DFT results

Task: estimate the one-shot HSE06 on r2SCAN+rVV10 orbitals and geometries result for a free-standing (111) film of 5 cation layers cut from brookite (Pbca) TiO2 (indexed on a 9.2 × 5.4 × 5.1 Å cell, bare) (remark: not checked against measurements; one-shot gaps come out too wide in this compound; the k-mesh can miss a band edge).
Answer: electron affinity (mean of both faces) 3.96 eV and computed band gap (counting any surface states) 4.33 eV

Q: What does PBEsol + Landauer transport give for the fcc Rh(111) / one sheet of h-BN / fcc Rh(111) junction (listed from the bottom up, matched at 13:16:13 surface cells, strained by up to 1.8%, each crystal's close-packed rows turned from the last one's by 14° then 14°, the two leads aligned, taking the sheet's zigzag rows) (remark: the same calculation in r2SCAN missed its lab check on sharp joins of pure metals; an idealized interface; a layer is distorted or partly rebuilt)?
A: The specific resistance is 1.74 fΩ m², the mean electron reflection probability is 79.0 % and the Landauer conductance per area is 0.4532 ×10¹⁵ S/m².